| crystal | space group | functional | average volume per atom [Å³/atom] |
|---|---|---|---|
| YInSnMoS8 | I-4m2 | GGA-PBEsol | 24.7 |